Calculated properties

r2SCAN with half a core hole run on InGaZnO4 (amorphous), O atom (of a hydroxyl; neighbours Zn at 2.05 Å (which has 4 O), Zn at 2.09 Å (5 O), In at 2.28 Å (6 O); H at 0.971 Å; 0.97 Å from the defect) at interstitial H (charge +1; as a hydroxyl; nearest metals Zn at 2.3 Å, Zn at 2.3 Å, Zn at 2.5 Å, In at 2.6 Å and Ga at 2.9 Å), 1 eV smearing, energy calibration from the experimental ZnO peak position (remark: such values missed their lab check; a learned potential made the glass) finished: onset of the O K-edge absorption (where the cross-section reaches 0.25 Mb) = 533.89 eV, centroid of the O K-edge absorption (over 528 to 548 eV) = 539.80 eV, peak energy of the O K-edge absorption (the only peak) = 537.0 eV